Relaxed structures from a DFT study of these cases:
- an O vacancy with added H near the interface of amorphous Al2O3 on amorphous SiO2
- an O vacancy near the interface of amorphous Al2O3 on amorphous SiO2

They can include metastable forms and reference structures, such as a clean host or a free molecule. Learned potentials proposed many of the starting structures, and made any amorphous part.

A periodic cell (Al52HO147Si35, charge +1), relaxed in r2SCAN:
235
Lattice="11 0 0 0 11 0 0 0 24.3453" pbc="T T T"
Al 2.417 8.447 0.007
Al 5.415 0.979 0.13
Al 2.557 2.897 0.146
O 2.944 6.303 0.187
Si 7.193 7.367 0.191
O 4.224 8.687 0.311
O 1.101 1.954 0.401
Si 8.982 5.129 0.384
O 4.095 2.093 0.508
Al 6.076 4.731 0.533
O 2.425 10.292 0.608
Al 0.926 0.224 0.783
Al 10.603 2.83 0.885
O 7.741 4.313 1.119
O 6.154 6.472 1.125
Al 9.932 7.731 1.155
O 8.177 8.28 1.167
O 9.515 1.582 1.255
O 9.617 6.019 1.641
Al 3.916 9.98 1.592
O 1.936 7.997 1.667
O 5.206 0.181 1.755
O 2.715 3.668 1.8
Al 2.505 6.343 1.909
O 5.523 3.978 2.008
Al 4.234 2.859 2.18
O 0.061 3.651 2.405
O 10.604 8.499 2.525
Al 8.561 1.248 2.609
O 0.681 10.899 2.554
Al 7.506 9.075 2.732
Al 5.539 6.786 2.836
O 5.888 8.477 2.772
Al 1.313 9.203 2.834
O 7.559 10.812 2.813
Al 7.182 4.035 2.947
Al 10.29 5.123 3.024
O 3.815 6.493 3.13
O 3.097 9.896 3.148
O 7.128 2.216 3.171
Al 1.645 3.744 3.243
O 1.44 5.616 3.158
Al 5.977 0.786 3.318
O 4.432 1.922 3.67
O 8.787 4.334 3.695
O 6.398 5.521 3.817
Al 0.367 0.869 3.996
O 9.652 1.346 4.013
O 8.507 8.397 3.999
O 1.627 2.098 4.063
Al 10.27 7.967 4.261
O 10.213 6.231 4.358
O 2.964 4.113 4.472
O 0.973 8.605 4.488
Al 2.921 5.865 4.639
Al 3.808 10.321 4.679
O 5.525 10.716 4.726
Al 3.209 2.368 5.047
Al 9.308 2.361 5.426
Al 9.23 5.069 5.412
O 10.649 3.488 5.49
O 6.245 7.703 5.514
O 3.458 8.786 5.505
O 0.279 10.876 5.546
Al 6.333 5.846 5.577
O 3.01 0.56 5.665
Al 7.98 8.15 5.67
O 4.37 6.149 5.843
O 8.178 3.564 6.044
O 8.05 6.317 6.025
Al 1.796 8.393 5.99
O 1.895 6.643 6.079
O 9.86 8.343 6.171
O 7.895 9.916 6.212
Al 4.754 7.961 6.284
Al 6.332 10.761 6.359
Al 9.643 10.394 6.453
Al 1.612 0.217 6.676
O 9.426 1.202 6.725
O 6.399 1.425 6.724
O 3.473 3.035 6.728
O 5.897 4.509 6.757
O 10.312 5.518 6.83
Al 6.872 3.035 7.093
Al 10.908 3.932 7.161
Al 4.208 4.707 7.246
O 5.364 9.394 7.253
O 1.865 9.554 7.452
Al 9.774 6.952 7.647
O 1.137 1.594 7.65
O 1.502 4.333 7.707
Al 1.728 6.061 7.798
O 9.997 10.464 8.21
Al 10.391 1.313 8.332
Al 2.442 2.905 8.272
O 3.473 6.175 8.263
O 9.989 3.097 8.448
O 0.43 7.12 8.478
O 8.65 8.109 8.541
O 8.671 5.62 8.752
O 7.084 3.297 8.875
O 3.987 3.89 8.961
Al 5.71 9.251 8.983
Al 2.465 9.621 9.163
Al 8.719 9.748 9.197
O 7.019 10.4 9.245
Al 8.72 3.951 9.389
Al 7.734 6.887 9.419
O 6.13 7.635 9.508
O 5.053 1.485 9.57
O 2.366 0.272 9.67
O 4.183 9.684 9.705
O 1.78 2.857 9.937
Al 5.521 3.43 9.865
O 10.809 0.974 10.149
Al 3.656 5.455 10.076
O 1.752 5.591 10.17
Al 6.63 0.977 10.316
Al 0.69 7.036 10.251
O 5.477 5.197 10.44
O 1.901 8.423 10.391
Al 4.066 0.344 10.532
O 8.323 1.359 10.472
Al 1.455 1.356 10.795
O 9.242 9.947 10.825
O 9.28 4.087 11.023
Si 9.53 0.492 11.102
O 3.977 6.997 11.086
O 10.261 7.368 11.103
O 7.74 6.714 11.152
Al 5.83 6.812 11.241
O 6.154 2.695 11.336
Al 1.49 4.043 11.267
O 5.672 0.078 11.614
O 3.25 4.159 11.728
Si 2.919 8.048 11.718
O 2.951 0.833 11.906
Si 9.038 7.137 12.115
O 0.839 2.381 12.187
H 3.502 9.256 12.277
O 0.763 5.003 12.52
O 9.883 0.791 12.637
Si 9.038 4.381 12.591
O 1.922 7.334 12.739
O 5.93 7.72 12.739
Si 6.382 3.103 12.888
O 7.487 4.224 12.996
O 9.343 5.886 13.059
O 8.513 8.312 13.071
Si 5.962 0.26 13.248
Si 10.672 2.048 13.313
Si 3.542 3.968 13.34
O 6.743 1.654 13.54
O 9.784 3.337 13.542
Si 3.097 0.991 13.554
O 5.12 3.847 13.565
Si 1.488 5.968 13.558
Si 7.012 8.424 13.711
O 6.765 10.027 13.829
O 4.519 0.372 13.949
O 2.944 2.56 13.904
O 2.845 5.217 14.105
O 2.016 0.097 14.339
O 0.534 6.472 14.723
O 0.057 1.621 14.808
O 6.989 7.821 15.204
Si 1.012 0.558 15.544
Si 10.905 6.519 16.195
O 0.239 10.307 16.156
O 9.735 5.42 16.418
O 10.266 7.976 16.491
O 1.818 1.287 16.718
Si 6.823 7.879 16.808
O 1.115 6.241 17.212
O 5.351 7.315 17.177
Si 10.649 9.322 17.295
O 7.061 9.447 17.277
O 7.75 6.752 17.509
O 8.115 1.209 17.595
O 1.681 3.703 17.635
Si 8.777 5.532 17.731
O 8.117 4.038 17.941
O 3.141 8.282 17.889
Si 1.85 2.166 18.06
O 9.416 10.004 18.058
Si 7.931 10.61 18.064
Si 1.839 5.206 18.198
O 3.399 5.658 18.214
Si 4.185 7.088 18.241
O 0.674 8.967 18.48
Si 7.97 2.542 18.579
O 3.287 1.952 18.78
O 9.702 6.067 18.961
Si 2.183 8.963 18.99
O 0.734 1.64 19.147
O 6.499 2.299 19.248
O 2.643 10.47 19.235
O 7.26 10.772 19.543
O 1.091 5.232 19.646
O 9.043 2.469 19.82
O 4.714 7.234 19.787
Si 3.324 0.766 19.885
Si 6.325 0.957 20.159
Si 10.66 5.754 20.231
O 4.821 0.42 20.255
O 2.348 8.087 20.344
Si 0.789 1.373 20.768
Si 3.695 7.5 21.027
O 2.375 1.22 21.143
O 9.746 4.73 21.078
Si 9.589 3.156 21.195
O 10.984 0.091 21.322
O 0.002 6.885 21.302
O 0.082 2.609 21.52
O 6.664 1.322 21.668
O 3.42 6.183 21.912
O 4.348 8.622 22.001
O 9.915 8.969 22.203
O 8.585 2.862 22.429
Si 0.046 7.858 22.573
Si 10.132 10.512 22.589
O 8.716 0.254 22.796
Si 7.747 1.536 22.824
O 1.546 8.379 22.892
O 2.539 4.044 23.247
Si 3.487 5.336 23.283
Si 5.106 9.117 23.305
O 5.217 10.686 23.38
O 6.505 8.304 23.461
O 5.017 4.862 23.568
O 8.088 6.19 23.837
O 10.583 7.255 24.007
O 10.864 10.503 24.021
O 6.912 1.774 24.191
O 10.104 4.155 24.215

A periodic cell (Al52HO147Si35, charge +3), relaxed in r2SCAN:
235
Lattice="11 0 0 0 11 0 0 0 24.3453" pbc="T T T"
Al 2.41 8.373 0.039
Al 5.335 1.003 0.121
Al 2.477 2.898 0.131
O 2.873 6.343 0.194
Si 7.102 7.412 0.238
O 1.026 1.931 0.362
Si 8.871 5.148 0.394
O 4.208 8.702 0.373
O 4.05 2.154 0.501
Al 5.98 4.815 0.565
O 2.382 10.274 0.585
Al 0.887 0.189 0.76
Al 10.504 2.797 0.815
O 7.634 4.343 1.139
O 9.428 1.533 1.196
O 6.045 6.54 1.176
Al 9.829 7.775 1.218
O 8.07 8.304 1.244
O 9.535 6.041 1.617
Al 3.834 10.008 1.607
O 5.134 0.196 1.732
O 1.864 7.976 1.69
O 2.607 3.692 1.773
Al 2.383 6.297 1.929
O 5.418 4.105 2.065
Al 4.152 2.944 2.162
O 10.881 3.532 2.388
O 0.624 10.834 2.509
Al 8.5 1.25 2.592
O 10.524 8.509 2.597
Al 7.401 9.081 2.832
O 7.488 10.827 2.792
Al 10.307 5.156 2.95
O 1.141 5.516 2.907
Al 5.415 6.766 2.915
Al 1.275 9.162 2.878
Al 7.099 4.1 2.976
O 5.796 8.448 2.988
O 7.09 2.272 3.114
Al 5.917 0.864 3.25
Al 1.491 3.669 3.2
O 3.666 6.411 3.203
O 3.071 9.851 3.18
O 4.406 1.997 3.62
O 8.744 4.423 3.674
Al 0.325 0.828 3.925
O 1.633 1.984 3.896
O 6.361 5.592 3.929
O 9.611 1.342 3.98
O 8.396 8.376 4.087
O 10.159 6.26 4.315
Al 10.204 8.007 4.327
O 2.715 4.069 4.454
O 0.99 8.522 4.527
Al 3.872 10.259 4.683
O 5.551 10.836 4.674
Al 3.034 5.746 4.819
Al 3.154 2.32 4.968
Al 9.441 2.34 5.429
O 10.895 3.316 5.407
Al 9.13 5.179 5.351
O 0.259 10.88 5.478
O 3.001 0.522 5.586
O 3.575 8.787 5.635
O 4.429 5.663 5.826
Al 6.232 5.925 5.767
Al 7.887 8.201 5.793
O 8.006 6.376 5.995
Al 1.884 8.315 5.999
O 8.413 3.629 6.054
O 8.006 10.025 6.11
Al 6.534 0.021 6.186
O 2.03 6.576 6.186
O 6.111 7.71 6.179
O 9.864 8.33 6.189
Al 9.722 10.398 6.474
Al 1.625 0.137 6.602
O 6.613 1.655 6.606
O 3.535 2.941 6.657
O 10.321 5.477 6.698
O 9.526 1.22 6.766
Al 4.742 8.519 6.91
Al 0.039 3.935 7.025
O 6.134 4.573 7.04
Al 7.155 3.158 7.164
O 5.653 9.985 7.24
Al 4.368 4.508 7.262
O 1.723 9.514 7.367
Al 9.915 6.944 7.596
O 1.303 1.447 7.727
O 1.608 4.231 7.686
Al 1.895 5.943 7.955
O 10.161 10.488 8.224
Al 10.549 1.314 8.348
Al 2.551 2.788 8.268
O 10.178 3.115 8.377
O 3.638 5.851 8.356
O 0.486 6.947 8.477
O 8.861 8.127 8.54
O 4.05 8.807 8.571
O 8.764 5.668 8.727
O 4.265 3.505 8.927
O 7.402 3.261 8.978
Al 5.765 9.621 8.963
Al 2.429 9.38 9.068
Al 7.838 6.99 9.35
Al 9.027 9.695 9.297
Al 9.029 4.039 9.354
O 7.381 10.324 9.409
O 6.278 7.868 9.525
O 5.161 0.216 9.611
Al 5.822 3.575 9.784
O 2.531 10.957 9.945
O 1.942 2.78 9.976
O 1.817 5.517 10.088
O 10.848 1.068 10.217
Al 3.7 5.376 10.154
Al 0.75 7.03 10.293
O 1.815 8.371 10.309
O 5.572 5.209 10.361
Al 6.731 0.635 10.509
Al 4.05 0.117 10.932
Al 1.55 1.313 10.858
O 9.823 4.165 10.92
O 9.575 9.893 10.919
O 8.305 1.222 11.021
Al 5.91 6.85 10.998
O 5.886 2.371 11.106
O 7.717 6.67 11.108
O 4.099 6.957 11.117
O 10.246 7.269 11.141
Si 9.691 0.44 11.273
Al 1.517 4.087 11.283
O 3.325 4.198 11.728
O 5.678 10.889 11.9
H 3.724 9.355 12.05
O 2.993 0.863 12.121
Si 9.007 7.045 12.11
O 0.964 2.531 12.245
O 7.594 3.943 12.206
Si 9.161 4.29 12.397
Si 3.897 7.931 12.39
O 1.083 5.376 12.481
Si 6.419 2.952 12.587
O 10.279 0.693 12.756
O 5.625 7.845 12.76
O 9.23 5.761 13.047
O 8.306 8.184 13.032
O 5.323 3.872 13.331
Si 3.712 3.957 13.319
O 2.701 7.482 13.325
Si 10.826 2.096 13.373
Si 5.998 0.235 13.476
O 6.773 1.654 13.494
O 9.743 3.259 13.458
Si 1.839 6.093 13.7
Si 3.171 1.012 13.761
Si 6.915 8.413 13.807
O 3.159 2.595 14.007
O 6.809 10 14.068
O 4.573 0.351 14.199
O 3.072 5.14 14.207
O 2.043 0.152 14.494
O 0.745 6.509 14.78
O 0.206 1.841 14.907
O 6.806 7.668 15.201
Si 1.008 0.655 15.653
Si 0.009 6.556 16.21
O 0.101 10.455 16.178
O 9.847 5.434 16.393
O 10.334 8.014 16.427
Si 6.81 7.804 16.836
O 1.851 1.28 16.852
O 7.077 9.385 17.222
O 1.148 6.306 17.311
O 5.376 7.246 17.295
Si 10.64 9.356 17.276
O 7.804 6.688 17.428
O 8.144 1.146 17.58
O 1.699 3.745 17.658
Si 8.851 5.487 17.683
O 8.21 3.98 17.881
O 3.195 8.319 17.941
Si 1.87 2.228 18.142
O 9.387 9.912 18.107
Si 7.921 10.551 18.056
Si 1.846 5.23 18.273
O 3.401 5.677 18.333
Si 4.191 7.098 18.347
O 0.711 9.024 18.418
Si 8.005 2.498 18.544
O 3.29 2.023 18.892
O 9.712 6.049 18.947
Si 2.191 9.007 18.999
O 0.732 1.728 19.215
O 6.517 2.27 19.191
O 2.619 10.518 19.276
O 7.207 10.727 19.509
O 1.071 5.205 19.706
O 9.035 2.428 19.824
O 4.696 7.284 19.888
Si 3.309 0.796 19.952
Si 6.309 0.94 20.121
Si 10.632 5.736 20.247
O 4.808 0.414 20.272
O 2.293 8.117 20.354
Si 0.784 1.422 20.82
O 9.673 4.715 21.053
Si 3.621 7.525 21.083
O 2.356 1.226 21.218
Si 9.549 3.142 21.197
O 10.922 0.157 21.329
O 10.946 6.843 21.351
O 6.648 1.351 21.622
O 0.05 2.642 21.583
O 3.317 6.188 21.919
O 4.23 8.632 22.09
O 9.914 8.994 22.102
O 8.549 2.835 22.428
Si 10.989 7.866 22.581
Si 10.076 10.526 22.57
O 8.642 0.221 22.779
Si 7.691 1.519 22.823
O 1.492 8.34 22.934
O 2.444 4.069 23.255
Si 3.402 5.352 23.292
Si 5.048 9.151 23.347
O 5.139 10.723 23.356
O 6.458 8.358 23.485
O 4.93 4.893 23.59
O 7.969 6.219 23.867
O 10.429 7.375 24.017
O 10.797 10.489 24
O 6.852 1.765 24.174
O 9.982 4.163 24.202

A periodic cell (Al52HO147Si35, charge +3), relaxed in r2SCAN:
235
Lattice="11 0 0 0 11 0 0 0 24.3453" pbc="T T T"
Al 2.414 8.389 0.031
Al 5.341 1.011 0.128
Al 2.491 2.92 0.124
O 2.87 6.362 0.173
Si 7.112 7.423 0.229
O 1.042 1.952 0.362
Si 8.879 5.157 0.391
O 4.213 8.709 0.362
O 4.06 2.17 0.502
Al 5.984 4.823 0.562
O 2.393 10.285 0.586
Al 0.904 0.21 0.747
Al 10.517 2.81 0.815
O 7.639 4.354 1.134
O 9.431 1.551 1.184
O 6.055 6.55 1.166
Al 9.831 7.783 1.213
O 8.075 8.315 1.239
O 9.545 6.049 1.615
Al 3.845 10.008 1.61
O 5.134 0.207 1.738
O 1.865 7.989 1.681
O 2.618 3.713 1.767
Al 2.384 6.308 1.911
O 5.423 4.118 2.065
Al 4.159 2.956 2.166
O 10.892 3.546 2.387
O 0.625 10.856 2.493
Al 8.498 1.265 2.577
O 10.518 8.528 2.588
Al 7.4 9.096 2.823
O 7.488 10.841 2.787
O 1.156 5.531 2.913
Al 5.424 6.782 2.9
Al 1.269 9.181 2.86
Al 7.104 4.114 2.974
Al 10.317 5.167 2.952
O 5.79 8.468 2.965
O 7.09 2.286 3.111
Al 1.502 3.68 3.196
O 3.677 6.423 3.176
O 3.068 9.864 3.179
Al 5.919 0.875 3.256
O 4.409 2.01 3.628
O 8.747 4.435 3.673
Al 0.32 0.849 3.91
O 1.635 2 3.903
O 6.365 5.611 3.923
O 9.606 1.358 3.966
O 8.386 8.383 4.08
O 10.164 6.272 4.316
Al 10.194 8.019 4.317
O 2.731 4.076 4.447
O 0.976 8.55 4.507
Al 3.87 10.278 4.681
O 5.549 10.846 4.679
Al 3.045 5.756 4.779
Al 3.16 2.338 4.984
Al 9.421 2.347 5.42
O 10.871 3.331 5.403
Al 9.136 5.186 5.352
O 0.249 10.891 5.457
O 2.998 0.536 5.592
O 3.565 8.801 5.629
O 4.419 5.695 5.819
Al 6.231 5.939 5.759
Al 7.883 8.214 5.792
O 8.014 6.387 6.002
Al 1.875 8.331 5.962
O 8.4 3.64 6.055
O 2.004 6.587 6.114
O 7.989 10.034 6.106
Al 6.518 0.027 6.207
O 6.109 7.722 6.165
O 9.855 8.345 6.179
Al 9.71 10.401 6.454
Al 1.604 0.159 6.58
O 6.603 1.666 6.609
O 3.536 2.96 6.686
O 10.323 5.485 6.712
O 9.517 1.22 6.75
Al 4.736 8.519 6.902
Al 0.005 3.923 7.031
O 6.121 4.595 7.026
Al 7.135 3.174 7.168
O 5.62 9.99 7.249
Al 4.358 4.543 7.268
O 1.692 9.52 7.351
Al 9.85 6.939 7.598
O 1.288 1.448 7.723
O 1.569 4.237 7.698
Al 1.868 5.954 7.83
O 10.144 10.475 8.201
Al 10.527 1.305 8.349
Al 2.538 2.804 8.267
O 3.57 5.891 8.329
O 10.146 3.104 8.371
O 0.5 6.991 8.447
O 8.793 8.127 8.517
O 4.009 8.775 8.551
O 8.758 5.697 8.736
O 7.381 3.301 8.973
O 4.259 3.619 8.972
Al 2.431 9.396 8.996
Al 5.747 9.617 8.979
Al 9.009 4.052 9.349
Al 8.963 9.707 9.25
Al 7.774 6.997 9.388
O 7.346 10.39 9.354
O 5.091 0.176 9.641
O 6.245 7.919 9.59
Al 5.84 3.66 9.834
O 1.95 2.713 9.966
O 2.474 10.851 10.013
Al 3.728 5.358 10.13
O 10.827 1.03 10.201
O 1.784 5.484 10.167
Al 0.681 6.89 10.226
O 1.891 8.267 10.348
O 5.602 5.301 10.404
Al 6.685 0.656 10.514
Al 1.533 1.254 10.865
O 9.824 4.153 10.889
O 9.542 9.858 10.864
Al 4.039 0.034 11.004
O 8.285 1.203 11.002
O 5.88 2.393 11.094
O 7.788 6.736 11.124
O 4.029 6.962 11.091
Al 5.898 6.981 11.197
O 10.33 7.252 11.18
Si 9.657 0.401 11.253
Al 1.519 3.979 11.281
Si 2.918 7.989 11.632
O 3.325 4.186 11.689
H 3.595 9.289 11.93
O 5.673 10.893 11.919
O 3.014 0.877 12.135
Si 9.063 7.064 12.143
O 0.946 2.409 12.222
O 7.593 3.959 12.159
Si 9.17 4.278 12.371
Si 6.421 2.976 12.582
O 0.914 5.034 12.573
O 10.243 0.615 12.742
O 5.987 7.856 12.725
O 2.054 7.434 12.838
O 9.247 5.736 13.038
O 8.58 8.239 13.131
Si 10.788 2.027 13.347
O 5.325 3.911 13.317
Si 3.716 4.046 13.287
O 9.702 3.187 13.403
Si 6.047 0.24 13.49
O 6.8 1.681 13.47
Si 1.648 6.014 13.598
Si 3.217 1.092 13.77
Si 7.084 8.434 13.764
O 3.146 2.687 13.991
O 3.064 5.313 14.063
O 6.922 10.044 14.052
O 4.625 0.446 14.216
O 2.103 0.217 14.514
O 0.658 6.445 14.767
O 0.165 1.802 14.887
O 6.994 7.751 15.221
Si 1.025 0.668 15.646
Si 10.96 6.556 16.205
O 0.171 10.424 16.161
O 9.788 5.456 16.432
O 10.307 8.024 16.434
Si 6.846 7.872 16.821
O 1.81 1.323 16.867
O 5.378 7.336 17.232
O 1.123 6.33 17.29
O 7.082 9.445 17.27
Si 10.651 9.366 17.266
O 7.775 6.748 17.527
O 8.137 1.203 17.608
O 1.722 3.785 17.655
Si 8.814 5.533 17.733
O 8.164 4.033 17.94
O 3.196 8.375 17.931
O 9.413 9.98 18.084
Si 7.938 10.604 18.076
Si 1.867 2.271 18.151
Si 1.858 5.278 18.247
O 3.41 5.738 18.276
Si 4.209 7.155 18.3
O 0.7 9.015 18.429
Si 7.987 2.543 18.58
O 3.292 2.042 18.889
O 9.709 6.071 18.985
Si 2.183 9.034 19.002
O 0.733 1.805 19.242
O 6.505 2.3 19.233
O 2.58 10.551 19.292
O 7.248 10.773 19.547
O 1.105 5.259 19.694
O 4.715 7.313 19.848
O 9.029 2.47 19.85
Si 3.309 0.819 19.952
Si 6.306 0.957 20.145
O 4.807 0.41 20.254
Si 10.667 5.766 20.255
O 2.314 8.132 20.347
Si 0.79 1.443 20.832
O 9.738 4.733 21.079
Si 3.652 7.54 21.056
O 2.368 1.263 21.225
Si 9.55 3.167 21.227
O 10.955 0.142 21.295
O 10.971 6.878 21.356
O 0.024 2.615 21.643
O 6.615 1.371 21.654
O 3.347 6.204 21.899
O 4.256 8.644 22.07
O 9.902 9.014 22.116
O 8.504 2.899 22.431
Si 10.091 10.554 22.545
Si 10.996 7.899 22.585
O 8.672 0.285 22.741
Si 7.688 1.555 22.83
O 1.498 8.39 22.924
O 2.457 4.085 23.241
Si 3.413 5.371 23.276
Si 5.057 9.161 23.339
O 5.144 10.733 23.36
O 6.469 8.37 23.479
O 4.939 4.908 23.586
O 7.988 6.233 23.862
O 10.455 7.393 24.022
O 10.812 10.531 23.976
O 6.865 1.767 24.196
O 9.991 4.172 24.199

A periodic cell (Al52HO147Si35, net moment 1 μB), relaxed in r2SCAN:
235
Lattice="11 0 0 0 11 0 0 0 24.3453" pbc="T T T"
Al 2.369 8.464 0.035
Al 5.358 1.034 0.115
Al 2.478 2.918 0.132
O 2.874 6.36 0.213
Si 7.113 7.453 0.245
O 1.01 1.971 0.33
O 4.172 8.762 0.322
Si 8.875 5.191 0.417
O 4.066 2.182 0.484
Al 5.971 4.852 0.59
O 2.353 10.341 0.574
Al 0.828 0.239 0.75
Al 10.49 2.835 0.829
O 7.625 4.381 1.134
O 9.438 1.54 1.17
O 6.051 6.58 1.172
Al 9.845 7.784 1.236
O 8.089 8.347 1.233
Al 3.814 10.062 1.59
O 5.138 0.222 1.716
O 9.508 6.07 1.659
O 1.875 8.05 1.689
O 2.615 3.699 1.753
Al 2.374 6.366 1.939
O 5.412 4.135 2.075
Al 4.154 2.965 2.168
O 10.894 3.561 2.389
O 0.599 10.894 2.505
Al 8.507 1.297 2.573
O 10.526 8.55 2.598
Al 7.414 9.125 2.826
O 7.493 10.867 2.777
O 1.163 5.562 2.906
Al 5.425 6.815 2.921
O 5.803 8.5 2.935
Al 1.257 9.228 2.88
Al 7.118 4.139 3
Al 10.301 5.168 2.987
O 7.077 2.302 3.082
Al 1.502 3.715 3.178
O 3.677 6.476 3.189
O 3.058 9.929 3.164
Al 5.923 0.891 3.252
O 4.405 2.009 3.618
O 8.747 4.406 3.697
Al 0.315 0.905 3.93
O 1.647 2.029 3.879
O 6.359 5.64 3.918
O 9.595 1.394 3.973
O 8.4 8.41 4.071
O 10.168 6.288 4.324
Al 10.212 8.017 4.332
O 2.753 4.11 4.409
O 0.991 8.573 4.514
Al 3.859 10.331 4.673
O 5.55 10.86 4.673
Al 3.039 5.786 4.791
Al 3.142 2.374 4.977
Al 9.412 2.401 5.425
O 10.886 3.334 5.43
Al 9.136 5.217 5.357
O 0.248 10.931 5.463
O 2.988 0.573 5.592
O 3.579 8.839 5.585
O 4.416 5.724 5.826
Al 6.225 5.967 5.755
Al 7.894 8.238 5.778
O 8 6.414 6.007
Al 1.898 8.369 5.975
O 8.392 3.682 6.086
O 2.016 6.623 6.131
O 6.11 7.771 6.089
O 7.99 10.062 6.094
Al 6.517 0.058 6.214
O 9.852 8.366 6.182
Al 9.701 10.452 6.456
Al 1.605 0.183 6.602
O 6.588 1.705 6.56
O 3.515 3.001 6.656
O 10.319 5.508 6.717
O 9.495 1.26 6.751
Al 4.76 8.569 6.858
Al 0 3.957 7.044
O 6.112 4.625 7.032
Al 7.115 3.194 7.162
Al 4.349 4.558 7.267
O 1.689 9.548 7.332
O 5.644 10.023 7.274
Al 9.905 6.957 7.605
O 1.259 1.511 7.696
O 1.564 4.273 7.712
Al 1.87 5.987 7.859
O 10.1 10.521 8.214
Al 10.513 1.343 8.329
Al 2.541 2.834 8.258
O 10.137 3.134 8.4
O 3.576 5.885 8.358
O 0.495 6.968 8.472
O 8.858 8.134 8.547
O 3.992 8.756 8.451
O 8.742 5.676 8.741
O 4.241 3.568 8.935
O 7.337 3.294 8.982
Al 2.433 9.387 9.039
Al 5.641 9.655 9.031
Al 7.808 6.999 9.331
Al 8.962 9.717 9.282
Al 8.972 4.044 9.364
O 7.312 10.299 9.436
O 5.19 0.488 9.53
O 6.243 7.829 9.468
O 2.519 0.03 9.757
Al 5.768 3.595 9.83
O 1.948 2.812 9.97
O 10.869 1.065 10.189
Al 3.669 5.454 10.157
O 1.808 5.556 10.227
Al 0.775 7.082 10.275
O 1.781 8.451 10.306
O 5.538 5.245 10.397
Al 6.724 0.704 10.464
Al 1.603 1.282 10.765
Al 4.079 10.926 10.777
O 8.331 1.289 10.898
O 9.711 4.158 10.946
O 9.538 9.918 10.899
Al 5.894 6.904 10.992
O 7.722 6.725 11.106
O 4.086 7.03 11.129
Si 9.684 0.471 11.217
O 5.923 2.459 11.187
O 10.284 7.27 11.166
Al 1.555 4.058 11.315
O 3.344 4.192 11.794
O 5.789 10.906 11.852
O 3.015 0.724 12.011
Si 9.022 7.062 12.104
O 0.991 2.447 12.207
O 7.583 3.995 12.433
Si 9.163 4.31 12.455
Si 3.884 7.905 12.479
H 3.699 9.341 12.515
O 1.021 5.161 12.629
O 10.194 0.715 12.733
Si 6.42 2.958 12.684
O 5.66 7.77 12.805
O 9.253 5.797 13.067
O 8.335 8.188 13.06
Si 10.845 2.077 13.331
O 2.706 7.268 13.342
Si 6.033 0.203 13.427
Si 3.69 3.871 13.371
O 6.8 1.628 13.543
O 9.822 3.288 13.484
O 5.296 3.809 13.472
Si 3.178 0.888 13.639
Si 1.817 5.935 13.769
Si 6.929 8.381 13.819
O 3.127 2.461 13.939
O 4.586 0.285 14.127
O 6.799 9.965 14.088
O 3.018 4.974 14.343
O 2.05 0.039 14.412
O 0.756 6.457 14.848
O 0.247 1.782 14.859
O 6.855 7.651 15.239
Si 1.058 0.594 15.577
O 0.119 10.439 16.164
Si 0.021 6.516 16.265
O 9.828 5.43 16.444
O 10.388 7.991 16.495
O 1.941 1.227 16.755
Si 6.809 7.768 16.868
O 5.379 7.15 17.291
O 7.044 9.352 17.282
Si 10.663 9.369 17.289
O 1.131 6.214 17.383
O 7.819 6.693 17.515
O 8.144 1.126 17.586
O 1.606 3.634 17.71
Si 8.856 5.478 17.75
O 8.209 3.969 17.905
O 3.122 8.111 17.855
Si 1.851 2.095 18.098
O 9.38 9.897 18.096
Si 7.91 10.536 18.075
Si 1.824 5.115 18.32
O 3.401 5.519 18.337
Si 4.17 6.96 18.317
O 0.751 9.125 18.439
Si 8.015 2.481 18.556
O 3.25 1.968 18.905
Si 2.256 8.947 18.924
O 9.725 5.995 19.025
O 0.718 1.431 19.083
O 2.933 10.388 19.062
O 6.518 2.275 19.175
O 7.199 10.737 19.527
O 9.054 2.392 19.821
O 1.078 5.128 19.764
Si 3.345 0.688 19.899
O 4.665 7.215 19.85
Si 6.342 0.981 20.158
Si 10.64 5.654 20.33
O 2.314 8.139 20.328
O 4.836 0.503 20.377
Si 0.736 1.246 20.717
O 2.281 0.908 21.12
O 9.674 4.627 21.124
Si 3.631 7.538 21.07
Si 9.663 3.038 21.198
O 10.718 0.151 21.299
O 0.228 2.632 21.355
O 10.993 6.752 21.427
O 6.769 1.434 21.613
O 3.331 6.226 21.94
O 4.303 8.666 22.011
O 9.919 8.9 22.12
O 8.862 2.558 22.509
Si 0.028 7.827 22.622
Si 10 10.434 22.58
Si 7.767 1.421 22.863
O 1.531 8.356 22.896
O 8.506 10.987 22.858
O 2.474 4.085 23.245
Si 3.408 5.385 23.317
Si 5.049 9.191 23.318
O 5.149 10.764 23.33
O 6.449 8.389 23.493
O 4.946 4.935 23.593
O 7.997 6.273 23.874
O 10.805 10.49 23.96
O 10.533 7.352 24.085
O 6.886 1.768 24.167
O 9.98 4.213 24.218
